First-principles data

Compound & Case & Functional & Remark & Result \\
\hline
hydroxylated β-Ga$_2$O$_3$(010) with 5.8 terminal and 5.8 bridging OH/nm² & reaction O-InMe(dmp)* + H2O → O-In(OH)(dmp)* + CH4 (co-reactant's ligand exchange; following O-H* + InMe2(dmp) → O-InMe(dmp)* + CH4; the grafted In is bonded to two OH of the surface; dmp = 3-dimethylaminopropyl), 1.37 nm² simulation cell & r2SCAN+rVV10 & - & ZPE correction to the activation barrier, relative to the adsorbed state -0.15 eV; zero-point vibrational contribution to the energy of the activated complex, relative to the separated reactants -0.02 eV; zero-point energy correction to the adsorption energy before reaction 0.13 eV; zero-point correction to ΔE$_{rxn}$, from the separated reactants to the separated products 0.02 eV \\
Si(100)-(2×1), with one I on each dimer atom & etch step (*Si)2(*SiI)SiI + H2O(g) + H2O(g) → (*Si)2(*SiI)Si(OH) + HI(g) + H2O(g) (H2O replacing I, with a second H2O as the proton's relay), 1.18 nm² cell & r2SCAN+rVV10 & includes the strain of a crowded layer & zero-point energy correction to the barrier relative to the adsorbed reactant -0.02 eV; zero-point energy difference, transition state minus isolated reactants 0.10 eV; zero-point contribution to the pre-reaction co-adsorption energy of the two molecules 0.12 eV; change in zero-point energy from isolated reactants to isolated products -0.08 eV \\
clean Al(111) & reaction Cl* + SiH3* → SiH3Cl (ligand's removal by a reducing agent's fragment; following SiH3Cl → SiH3* + Cl*; the grafted Si is bonded to one Al of the surface), 1.10 nm² simulation cell & r2SCAN+rVV10 & - & zero-point energy difference between transition state and initial state -0.01 eV; zero-point energy correction to the reaction energy to the separated products 0.04 eV \\
bare RuO2(110) & reaction WF6 → WF5* + F* (dissociative adsorption), 1.18 nm² cell & r2SCAN+rVV10 & r2SCAN+rVV10's magnetism here may be an artefact & ZPE correction to the activation barrier, relative to the adsorbed state -0.02 eV; zero-point vibrational contribution to the energy of the activated complex, relative to the separated reactants 0.05 eV; zero-point energy correction to the adsorption energy before reaction 0.07 eV; difference in zero-point energy between the product and the separated reactants (product minus reactants) 0.02 eV \\
α-cristobalite SiO2(101) with 4.9 Si-CH3 per nm² & etch step (*O)3Si(CH3) + HF(g) + NH3(g) → (*O)3SiF + CH4(g) + NH3(g) (HF replacing CH3, with NH3 as the proton's relay), 1.63 nm² cell & r2SCAN+rVV10 & - & zero-point energy correction to the barrier relative to the adsorbed reactant -0.05 eV; zero-point energy difference, transition state minus isolated reactants 0.12 eV; zero-point contribution to the pre-reaction co-adsorption energy of the two molecules 0.17 eV; change in zero-point energy from isolated reactants to isolated products 0.04 eV \\
otherwise clean Si(001)-2×1, with its top layer of Ge & reaction AsH* → As* + H* (decomposition of an adsorbed fragment; the group's H moves to a surface Ge atom that is bonded to its site) bridging neighbouring atoms of two dimers in one row (Ge and Ge), 2.36 nm² cell & r2SCAN+rVV10 & - & ZPE correction to the forward activation energy -0.07 eV; zero-point correction to the reaction energy 0.01 eV \\
otherwise clean GaAs(001) with the c(4×4)α reconstruction & reaction C(CH3)3* → H* + CH2C(CH3)2(g) (β-hydride elimination; the group's β H atom goes to a surface Ga atom that is two bonds from its site) at the two atoms of one dimer (Ga-C(CH3)3 and bare As), dimer located midway along its block, lateral cell area 1.28 nm² & r2SCAN+rVV10 & - & zero-point energy difference between transition state and initial state -0.16 eV; zero-point energy correction to the reaction energy to the separated products -0.17 eV \\
clean Ni(111) & reaction MoCl5 → MoCl4* + Cl* (dissociative adsorption), 0.83 nm² simulation cell & r2SCAN+rVV10 & - & ZPE correction to the activation barrier, relative to the adsorbed state -0.01 eV; zero-point vibrational contribution to the energy of the activated complex, relative to the separated reactants 0.00 eV; zero-point energy correction to the adsorption energy before reaction 0.00 eV; difference in zero-point energy between the product and the separated reactants (product minus reactants) 0.00 eV \\
otherwise clean AlAs(110) & reaction H* + H* → H2(g) (recombinative desorption) at two top atoms that face each other across a trough (Al-H and As-H), computational cell spanning 1.36 nm^2 & r2SCAN+rVV10 & - & ZPE correction to the forward activation energy -0.10 eV; zero-point correction to the reaction energy to the separated products -0.11 eV \\
unpassivated GaSb(110) surface & etch step (*Sb)2(*SbCl)GaCl → the surface without it + GaCl(g) (GaCl leaving; once the site has reacted with 1 Cl2), in-plane supercell area: 1.58 nm2 & r2SCAN+rVV10 & it's only for a move to another site; the saddle may be that of another motion & ΔZPE‡ -0.04 eV \\
a-HfO$_2$ (6.7 OH/nm²) & reaction O-AlMeCl* + H2O → O-AlCl(OH)* + CH4 (co-reactant's ligand exchange; following O-H* + AlMe2Cl → O-AlMeCl* + CH4; the grafted Al is bonded to one O and one OH of the surface), computational cell spanning 1.19 nm^2 & r2SCAN+rVV10 & one patch of a glass that a learned potential made & ZPE correction to the activation energy relative to the adsorbed state -0.10 eV; zero-point correction to E$_{TS}$ − E(separated reactants) 0.01 eV; zero-point energy correction to the adsorption energy before reaction 0.11 eV; zero-point vibrational energy (ZPVE) correction to the energy of reaction, from separated reactants to separated products 0.07 eV \\
(0001) surface of β-Si$_3$N$_4$ covered with NH$_2$ (6.0 nm⁻²) and NH (6.0 nm⁻²) & reaction N-H* + AlH3(NEtMe2) → N-AlH2(NEtMe2)* + H2 (first ligand exchange), computational cell spanning 1.50 nm^2 & r2SCAN+rVV10 & - & ZPE correction to the activation energy relative to the adsorbed state -0.16 eV; zero-point correction to E$_{TS}$ − E(separated reactants) -0.08 eV; zero-point energy correction to the adsorption energy before reaction 0.08 eV; zero-point vibrational energy (ZPVE) correction to the energy of reaction, from separated reactants to separated products -0.18 eV \\